Relaxed structures from a DFT study of interstitial C at the threading edge (a-type) dislocation in AlN (P63mc)

They can include metastable forms and reference structures, such as a clean host or a free molecule. Learned potentials proposed many of the starting structures, and made any amorphous part.

The defect in the dipole's cell (Al340CN340), relaxed in r2SCAN:
681
Lattice="26.4386 0 -0.0002 1.6211 26.9622 -0.0001 0 0 9.9566" pbc="T T T"
Al 1.556 16.658 0.001
Al 26.386 19.304 0.002
Al 2.905 19.494 0.005
Al 24.328 21.791 0.009
Al 27.499 22.077 0.002
C 23.338 20.675 1.557
N 8.986 9.052 1.821
N 22.216 16.31 1.846
N 20.853 19.066 1.813
N 18.006 19.362 1.847
N 22.188 0.123 1.906
N 18.922 0.153 1.901
N 25.496 0.252 1.905
N 2.385 0.439 1.902
N 15.591 0.357 1.895
N 5.699 0.609 1.901
N 12.27 0.565 1.896
N 8.983 0.672 1.899
N 20.572 2.803 1.897
N 23.801 2.822 1.9
N 0.639 2.94 1.901
N 17.332 2.882 1.897
N 3.958 3.114 1.901
N 14.027 3.066 1.897
N 7.319 3.314 1.902
N 10.669 3.293 1.9
N 19.015 5.51 1.893
N 22.187 5.478 1.894
N 25.371 5.526 1.897
N 15.814 5.623 1.897
N 2.16 5.654 1.901
N 12.529 5.84 1.905
N 5.46 5.87 1.908
N 8.985 6.244 1.933
N 20.664 8.192 1.884
N 23.722 8.194 1.886
N 17.624 8.278 1.882
N 26.773 8.287 1.888
N 14.633 8.449 1.879
N 3.335 8.469 1.884
N 11.758 8.729 1.856
N 6.211 8.752 1.858
N 22.196 10.902 1.876
N 19.219 10.962 1.873
N 25.176 10.961 1.881
N 1.683 11.132 1.883
N 16.276 11.126 1.874
N 4.591 11.369 1.875
N 13.375 11.359 1.869
N 7.489 11.611 1.859
N 10.484 11.606 1.857
N 20.729 13.641 1.863
N 23.672 13.635 1.873
N 17.805 13.802 1.866
N 26.59 13.803 1.882
N 3.065 14.019 1.882
N 14.899 14.026 1.869
N 5.992 14.225 1.875
N 11.976 14.227 1.868
N 8.986 14.297 1.869
N 19.312 16.457 1.851
N 25.079 16.472 1.88
N 1.549 16.678 1.889
N 16.416 16.701 1.864
N 4.487 16.869 1.884
N 13.478 16.882 1.869
N 7.478 16.972 1.878
N 10.489 16.976 1.874
N 23.611 19.182 1.892
N 26.425 19.322 1.886
N 2.918 19.507 1.891
N 15.047 19.537 1.867
N 5.932 19.627 1.887
N 12.031 19.642 1.876
N 8.982 19.674 1.882
N 24.37 21.729 1.935
N 20.026 21.908 1.855
N 16.85 22.125 1.877
N 27.518 22.065 1.907
N 4.243 22.225 1.898
N 7.401 22.318 1.892
N 10.551 22.333 1.887
N 13.697 22.267 1.882
N 22.169 24.335 1.912
N 25.552 24.498 1.914
N 18.751 24.615 1.89
N 2.457 24.738 1.906
N 15.444 24.826 1.888
N 5.734 24.897 1.9
N 8.973 24.979 1.895
N 12.197 24.956 1.892
Al 19.354 18.239 2.443
Al 21.43 20.756 2.386
Al 18.361 21.129 2.443
Al 22.185 1.944 2.478
Al 18.94 1.974 2.474
Al 25.461 2.055 2.48
Al 2.333 2.229 2.481
Al 15.643 2.155 2.474
Al 5.668 2.41 2.479
Al 12.314 2.368 2.475
Al 8.99 2.484 2.477
Al 20.593 4.608 2.478
Al 23.786 4.626 2.48
Al 0.573 4.734 2.482
Al 17.391 4.685 2.476
Al 3.849 4.9 2.484
Al 14.133 4.858 2.479
Al 7.218 5.104 2.5
Al 10.783 5.081 2.502
Al 19.114 7.309 2.479
Al 22.192 7.277 2.481
Al 25.277 7.324 2.483
Al 1.905 7.446 2.487
Al 16.061 7.42 2.48
Al 4.904 7.633 2.488
Al 13.067 7.608 2.483
Al 7.725 7.933 2.494
Al 10.236 7.916 2.49
Al 20.689 9.986 2.477
Al 23.701 9.987 2.481
Al 17.697 10.076 2.476
Al 26.7 10.083 2.484
Al 3.218 10.265 2.483
Al 14.747 10.251 2.475
Al 6.121 10.523 2.477
Al 11.847 10.507 2.472
Al 8.986 10.749 2.473
Al 22.196 12.684 2.476
Al 25.173 12.745 2.482
Al 19.222 12.75 2.47
Al 1.672 12.925 2.483
Al 16.287 12.924 2.47
Al 13.378 13.149 2.471
Al 4.589 13.152 2.481
Al 7.506 13.359 2.48
Al 10.466 13.357 2.477
Al 20.721 15.414 2.461
Al 23.681 15.401 2.482
Al 17.799 15.594 2.463
Al 26.596 15.588 2.484
Al 3.073 15.806 2.486
Al 14.895 15.821 2.467
Al 6.009 15.997 2.483
Al 11.962 16.001 2.474
Al 8.986 16.065 2.479
Al 22.216 18.052 2.454
Al 25.076 18.239 2.489
Al 1.508 18.462 2.494
Al 16.476 18.499 2.458
Al 4.459 18.651 2.487
Al 13.513 18.668 2.469
Al 7.47 18.751 2.481
Al 10.5 18.756 2.475
Al 26.057 21.05 2.5
Al 2.717 21.282 2.484
Al 15.231 21.318 2.461
Al 5.849 21.409 2.48
Al 12.106 21.427 2.469
Al 8.981 21.458 2.475
Al 23.923 23.558 2.475
Al 20.356 23.663 2.455
Al 27.299 23.836 2.485
Al 17.038 23.904 2.459
Al 4.138 24.007 2.481
Al 7.372 24.106 2.477
Al 10.579 24.123 2.472
Al 13.789 24.055 2.467
Al 22.172 26.206 2.472
Al 25.49 26.321 2.474
Al 18.829 26.407 2.469
Al 2.387 26.524 2.482
Al 15.508 26.618 2.469
Al 5.698 26.688 2.479
Al 8.974 26.777 2.475
Al 12.227 26.754 2.472
N 7.694 7.84 4.345
N 10.268 7.827 4.343
N 8.985 10.719 4.33
N 20.701 15.369 4.34
N 17.784 15.57 4.349
N 22.206 17.945 4.302
N 19.354 18.213 4.318
N 21.49 20.743 4.287
N 18.938 1.997 4.387
N 22.188 1.968 4.389
N 25.466 2.088 4.388
N 15.641 2.181 4.386
N 2.334 2.259 4.39
N 5.67 2.437 4.393
N 12.309 2.394 4.39
N 8.99 2.507 4.392
N 20.595 4.62 4.382
N 23.787 4.64 4.384
N 17.394 4.699 4.382
N 0.571 4.754 4.385
N 3.844 4.922 4.39
N 14.136 4.877 4.386
N 7.23 5.135 4.396
N 10.763 5.115 4.394
N 19.119 7.305 4.372
N 22.193 7.275 4.374
N 25.273 7.323 4.375
N 1.891 7.439 4.374
N 16.075 7.409 4.369
N 4.872 7.608 4.366
N 13.098 7.582 4.363
N 20.687 9.972 4.366
N 23.705 9.975 4.37
N 17.691 10.057 4.364
N 26.707 10.067 4.372
N 3.224 10.245 4.37
N 14.741 10.228 4.364
N 6.125 10.494 4.357
N 11.842 10.477 4.354
N 19.208 12.723 4.356
N 22.196 12.662 4.361
N 25.188 12.722 4.368
N 1.69 12.902 4.372
N 16.271 12.9 4.359
N 4.603 13.132 4.367
N 13.363 13.126 4.359
N 7.513 13.339 4.354
N 10.457 13.336 4.352
N 23.694 15.362 4.36
N 26.616 15.558 4.369
N 3.084 15.791 4.375
N 14.881 15.799 4.357
N 6.016 15.983 4.367
N 11.952 15.985 4.359
N 8.985 16.053 4.362
N 25.055 18.186 4.357
N 1.482 18.455 4.383
N 16.475 18.479 4.351
N 4.45 18.643 4.379
N 7.467 18.746 4.373
N 10.497 18.75 4.367
N 13.51 18.656 4.361
N 18.387 21.13 4.357
N 25.964 21.07 4.404
N 2.688 21.285 4.393
N 15.241 21.32 4.368
N 5.839 21.415 4.385
N 12.109 21.43 4.373
N 8.978 21.463 4.378
N 23.928 23.627 4.388
N 20.387 23.702 4.377
N 17.046 23.925 4.375
N 27.283 23.86 4.404
N 4.132 24.025 4.393
N 7.37 24.121 4.386
N 10.579 24.137 4.381
N 13.791 24.07 4.378
N 22.173 26.238 4.395
N 18.831 26.437 4.385
N 25.498 26.373 4.389
N 2.386 26.554 4.394
N 15.506 26.645 4.383
N 5.698 26.714 4.391
N 8.974 26.798 4.388
N 12.225 26.775 4.385
Al 12.541 5.848 4.94
Al 5.447 5.879 4.942
Al 8.983 6.301 4.862
Al 8.986 8.993 4.943
Al 19.306 16.443 4.945
Al 20.886 19.077 4.892
Al 18.03 19.342 4.942
Al 20.122 21.88 4.898
Al 16.878 22.125 4.944
Al 18.912 0.186 4.959
Al 22.189 0.162 4.966
Al 25.507 0.3 4.971
Al 15.589 0.382 4.959
Al 2.389 0.471 4.97
Al 5.702 0.632 4.966
Al 12.27 0.587 4.96
Al 8.985 0.69 4.962
Al 20.57 2.824 4.964
Al 23.804 2.848 4.966
Al 17.329 2.905 4.96
Al 0.642 2.971 4.966
Al 3.958 3.142 4.964
Al 14.027 3.09 4.958
Al 7.319 3.339 4.956
Al 10.669 3.32 4.954
Al 19.018 5.519 4.961
Al 22.187 5.488 4.964
Al 25.368 5.539 4.964
Al 15.822 5.632 4.956
Al 2.151 5.668 4.96
Al 20.664 8.187 4.965
Al 23.722 8.191 4.967
Al 17.626 8.269 4.964
Al 26.77 8.281 4.969
Al 14.64 8.434 4.963
Al 3.329 8.455 4.969
Al 6.215 8.716 4.959
Al 11.754 8.695 4.955
Al 19.21 10.945 4.963
Al 22.194 10.887 4.968
Al 25.182 10.944 4.972
Al 1.695 11.111 4.971
Al 16.266 11.107 4.961
Al 4.604 11.346 4.968
Al 13.363 11.336 4.96
Al 7.501 11.582 4.963
Al 10.473 11.577 4.961
Al 20.713 13.61 4.963
Al 23.677 13.602 4.973
Al 17.791 13.783 4.956
Al 26.607 13.772 4.975
Al 3.082 13.997 4.973
Al 14.883 14.004 4.958
Al 6.007 14.205 4.969
Al 11.963 14.206 4.962
Al 8.987 14.28 4.964
Al 22.191 16.236 4.971
Al 25.098 16.402 4.988
Al 1.557 16.656 4.981
Al 16.408 16.68 4.952
Al 4.497 16.852 4.977
Al 13.47 16.865 4.96
Al 7.483 16.96 4.97
Al 10.487 16.964 4.965
Al 26.373 19.294 5.012
Al 2.901 19.494 4.987
Al 15.058 19.524 4.957
Al 5.928 19.621 4.977
Al 12.035 19.635 4.964
Al 8.983 19.669 4.969
Al 27.501 22.078 5.003
Al 4.233 22.233 4.98
Al 7.4 22.325 4.971
Al 10.555 22.339 4.965
Al 13.708 22.271 4.959
Al 22.149 24.402 4.965
Al 18.76 24.63 4.955
Al 25.579 24.598 4.991
Al 2.459 24.767 4.98
Al 15.45 24.842 4.957
Al 5.735 24.917 4.972
Al 8.975 24.994 4.966
Al 12.2 24.97 4.961
Al 23.533 18.876 5.069
Al 24.427 21.97 5.091
N 11.757 8.729 6.834
N 6.211 8.752 6.836
N 8.986 9.052 6.799
N 13.375 11.359 6.847
N 7.489 11.611 6.837
N 10.484 11.606 6.835
N 20.721 13.628 6.842
N 17.802 13.798 6.844
N 14.897 14.025 6.848
N 11.976 14.227 6.846
N 8.986 14.297 6.847
N 22.193 16.272 6.835
N 19.303 16.445 6.826
N 16.413 16.7 6.842
N 13.476 16.882 6.848
N 20.827 19.028 6.758
N 23.549 19.06 6.833
N 17.998 19.362 6.83
N 15.043 19.538 6.844
N 20.039 21.905 6.803
N 16.848 22.129 6.844
N 22.188 0.138 6.885
N 18.92 0.161 6.879
N 25.505 0.274 6.884
N 2.386 0.441 6.88
N 15.592 0.356 6.874
N 5.699 0.609 6.879
N 12.27 0.565 6.874
N 8.983 0.672 6.878
N 20.57 2.808 6.875
N 23.802 2.828 6.879
N 0.642 2.946 6.879
N 17.331 2.884 6.875
N 3.959 3.115 6.879
N 14.027 3.066 6.875
N 7.319 3.314 6.881
N 10.669 3.293 6.879
N 19.014 5.511 6.871
N 22.187 5.479 6.872
N 25.372 5.527 6.875
N 15.813 5.623 6.875
N 2.161 5.657 6.88
N 12.528 5.84 6.883
N 5.461 5.87 6.886
N 8.985 6.244 6.911
N 20.663 8.191 6.862
N 23.722 8.194 6.865
N 17.623 8.277 6.86
N 26.773 8.287 6.866
N 14.633 8.449 6.857
N 3.336 8.469 6.862
N 22.195 10.899 6.855
N 19.217 10.958 6.852
N 25.176 10.958 6.86
N 1.685 11.13 6.861
N 16.275 11.124 6.852
N 4.591 11.369 6.854
N 23.671 13.625 6.851
N 26.594 13.796 6.862
N 3.065 14.02 6.861
N 5.992 14.226 6.853
N 25.091 16.443 6.864
N 1.548 16.678 6.867
N 4.487 16.869 6.862
N 7.478 16.972 6.857
N 10.489 16.976 6.852
N 26.394 19.323 6.876
N 2.908 19.506 6.871
N 5.928 19.627 6.865
N 12.029 19.643 6.854
N 8.98 19.674 6.86
N 24.384 21.911 6.876
N 27.506 22.063 6.889
N 4.237 22.223 6.877
N 7.399 22.317 6.87
N 10.55 22.333 6.864
N 13.696 22.268 6.858
N 22.167 24.365 6.893
N 18.755 24.61 6.869
N 25.575 24.576 6.9
N 2.457 24.741 6.885
N 15.445 24.826 6.866
N 5.733 24.896 6.878
N 8.972 24.979 6.873
N 12.197 24.956 6.869
Al 19.217 12.743 7.45
Al 16.285 12.921 7.448
Al 13.377 13.149 7.449
Al 20.705 15.396 7.447
Al 17.791 15.587 7.44
Al 14.892 15.82 7.446
Al 22.21 18.026 7.443
Al 19.332 18.219 7.423
Al 16.466 18.498 7.438
Al 13.509 18.668 7.447
Al 18.337 21.132 7.421
Al 15.227 21.32 7.436
Al 12.105 21.427 7.447
Al 20.369 23.664 7.434
Al 17.037 23.906 7.437
Al 13.788 24.055 7.444
Al 18.831 26.406 7.446
Al 15.508 26.619 7.447
Al 12.227 26.754 7.45
Al 18.939 1.978 7.453
Al 22.184 1.952 7.456
Al 25.466 2.067 7.46
Al 2.334 2.231 7.459
Al 15.643 2.154 7.452
Al 5.668 2.41 7.457
Al 12.314 2.368 7.453
Al 8.99 2.484 7.455
Al 20.592 4.61 7.456
Al 23.786 4.629 7.458
Al 0.575 4.738 7.461
Al 17.39 4.686 7.455
Al 3.85 4.901 7.462
Al 14.132 4.858 7.458
Al 7.218 5.104 7.479
Al 10.782 5.081 7.48
Al 19.113 7.309 7.458
Al 22.192 7.277 7.459
Al 25.277 7.325 7.462
Al 1.906 7.447 7.465
Al 16.06 7.419 7.459
Al 4.904 7.633 7.466
Al 13.067 7.607 7.462
Al 7.726 7.933 7.472
Al 10.236 7.916 7.469
Al 20.688 9.984 7.456
Al 23.701 9.986 7.46
Al 17.695 10.074 7.454
Al 26.701 10.082 7.463
Al 14.746 10.25 7.453
Al 3.219 10.265 7.461
Al 6.121 10.523 7.456
Al 11.847 10.507 7.451
Al 8.986 10.749 7.451
Al 22.194 12.68 7.455
Al 25.175 12.742 7.462
Al 1.675 12.923 7.463
Al 4.59 13.153 7.459
Al 7.506 13.359 7.458
Al 10.466 13.357 7.455
Al 23.679 15.393 7.46
Al 26.601 15.582 7.47
Al 3.072 15.809 7.464
Al 6.008 15.997 7.462
Al 11.961 16.001 7.453
Al 8.986 16.065 7.457
Al 25.02 18.237 7.471
Al 1.485 18.468 7.47
Al 4.451 18.652 7.465
Al 7.467 18.751 7.459
Al 10.499 18.756 7.453
Al 21.244 20.662 7.457
Al 25.957 21.08 7.452
Al 2.7 21.282 7.464
Al 5.845 21.409 7.458
Al 8.979 21.458 7.453
Al 23.943 23.587 7.47
Al 27.289 23.841 7.462
Al 4.135 24.007 7.459
Al 7.371 24.105 7.455
Al 10.578 24.123 7.45
Al 22.171 26.217 7.452
Al 25.499 26.356 7.466
Al 2.387 26.528 7.46
Al 5.697 26.688 7.457
Al 8.973 26.777 7.453
N 21.279 20.719 9.238
N 16.076 7.409 9.348
N 4.871 7.608 9.344
N 13.098 7.582 9.341
N 7.694 7.84 9.323
N 10.267 7.827 9.322
N 20.688 9.973 9.345
N 23.704 9.977 9.348
N 17.692 10.059 9.343
N 3.222 10.246 9.349
N 14.741 10.228 9.342
N 6.124 10.494 9.335
N 11.842 10.477 9.332
N 8.984 10.719 9.308
N 19.211 12.728 9.336
N 22.197 12.667 9.34
N 25.185 12.727 9.348
N 16.271 12.898 9.338
N 4.603 13.132 9.346
N 13.362 13.125 9.337
N 7.512 13.339 9.333
N 10.457 13.335 9.33
N 20.709 15.385 9.327
N 23.691 15.376 9.338
N 17.78 15.564 9.327
N 14.879 15.797 9.336
N 6.016 15.982 9.346
N 11.95 15.984 9.337
N 8.984 16.052 9.34
N 22.224 18.01 9.314
N 19.331 18.198 9.301
N 16.462 18.477 9.328
N 10.496 18.749 9.345
N 13.504 18.656 9.34
N 18.327 21.139 9.333
N 15.224 21.321 9.345
N 18.939 1.995 9.366
N 22.188 1.963 9.37
N 25.464 2.082 9.37
N 15.641 2.182 9.364
N 2.334 2.258 9.369
N 5.67 2.437 9.372
N 12.308 2.395 9.368
N 8.989 2.507 9.37
N 20.595 4.618 9.361
N 23.787 4.639 9.363
N 17.395 4.698 9.361
N 0.57 4.752 9.364
N 3.844 4.922 9.368
N 14.136 4.878 9.364
N 7.23 5.135 9.374
N 10.762 5.116 9.372
N 19.12 7.305 9.351
N 22.193 7.276 9.353
N 25.273 7.323 9.354
N 1.89 7.439 9.352
N 26.705 10.069 9.351
N 1.686 12.906 9.352
N 26.606 15.57 9.357
N 3.082 15.79 9.353
N 25.032 18.222 9.356
N 1.49 18.451 9.359
N 4.453 18.642 9.356
N 7.467 18.746 9.351
N 25.998 21.076 9.373
N 2.696 21.286 9.375
N 5.841 21.415 9.363
N 12.104 21.43 9.351
N 8.977 21.463 9.356
N 23.912 23.567 9.41
N 20.368 23.699 9.356
N 17.036 23.929 9.354
N 27.287 23.861 9.382
N 4.132 24.026 9.372
N 7.37 24.122 9.364
N 10.578 24.137 9.359
N 13.787 24.072 9.356
N 22.173 26.226 9.377
N 18.828 26.439 9.362
N 25.491 26.354 9.384
N 2.386 26.554 9.372
N 15.504 26.647 9.361
N 5.698 26.714 9.37
N 8.974 26.798 9.366
N 12.224 26.776 9.363
Al 8.983 6.301 9.84
Al 18.912 0.182 9.937
Al 22.186 0.153 9.946
Al 25.502 0.288 9.95
Al 15.588 0.384 9.937
Al 2.388 0.47 9.948
Al 5.701 0.632 9.944
Al 12.268 0.588 9.938
Al 8.984 0.691 9.94
Al 20.571 2.822 9.942
Al 23.803 2.845 9.944
Al 17.329 2.904 9.938
Al 0.64 2.968 9.945
Al 3.957 3.142 9.942
Al 14.026 3.091 9.937
Al 7.319 3.339 9.934
Al 10.669 3.32 9.932
Al 19.019 5.518 9.94
Al 22.188 5.488 9.943
Al 25.368 5.538 9.943
Al 15.823 5.632 9.934
Al 2.15 5.668 9.939
Al 12.541 5.848 9.918
Al 5.446 5.879 9.921
Al 20.664 8.188 9.943
Al 23.722 8.192 9.946
Al 17.627 8.27 9.942
Al 26.77 8.282 9.947
Al 14.64 8.434 9.942
Al 3.328 8.455 9.947
Al 6.215 8.716 9.937
Al 11.754 8.695 9.934
Al 8.986 8.993 9.921
Al 19.212 10.947 9.942
Al 22.195 10.891 9.946
Al 25.181 10.947 9.95
Al 1.693 11.114 9.95
Al 16.266 11.106 9.94
Al 4.604 11.346 9.947
Al 13.363 11.335 9.939
Al 7.501 11.582 9.942
Al 10.473 11.577 9.939
Al 20.718 13.621 9.941
Al 23.675 13.616 9.95
Al 17.789 13.781 9.936
Al 14.883 14.003 9.937
Al 6.007 14.205 9.948
Al 11.963 14.206 9.94
Al 8.986 14.28 9.943
Al 22.202 16.281 9.937
Al 19.298 16.437 9.929
Al 16.405 16.679 9.93
Al 13.469 16.864 9.939
Al 7.482 16.96 9.948
Al 10.487 16.963 9.943
Al 20.844 19.067 9.902
Al 23.53 19.128 9.95
Al 18.012 19.345 9.917
Al 15.05 19.525 9.936
Al 12.032 19.636 9.942
Al 8.982 19.669 9.947
Al 20.041 21.887 9.902
Al 16.849 22.131 9.932
Al 7.4 22.325 9.949
Al 10.552 22.339 9.943
Al 13.699 22.273 9.938
Al 22.143 24.378 9.937
Al 18.751 24.636 9.931
Al 15.445 24.846 9.936
Al 5.735 24.917 9.949
Al 8.974 24.995 9.944
Al 12.198 24.971 9.94
Al 26.602 13.781 9.952
Al 3.081 13.998 9.951
Al 25.081 16.442 9.952
Al 4.496 16.852 9.954
Al 5.929 19.621 9.954
Al 4.236 22.233 9.955
Al 25.561 24.549 9.955
Al 2.457 24.765 9.954
